orthorhombic K<sub>2</sub>CdO<sub>2</sub> (Pbcn) / r2SCAN meta-GGA / mass density: 3.88 g/cm3 / decomposition energy ΔE<sub>d</sub> (compound minus competing phases): -22 meV/atom / energy of cohesion: 2.99 eV atom⁻¹
Cu2ZnTiS4 (I-4) / r2SCAN+rVV10 / wavenumber of the lowest optical phonon at the Γ point: 76 1/cm / frequency of the highest optical mode at the Γ point (LO–TO splitting included): 443 1/cm
rhombohedral NaZn<sub>4</sub>SnAs<sub>2</sub> (R-3m) / phonons alone in PBEsol, at 300 K / 300 K mean free path of conduction electrons: 7.7 nm
LuHf2Rh2Sb3 (Imm2) / HSE06 hybrid DFT / calculated smallest direct band-gap energy E<sub>g</sub>,dir: 0.70 eV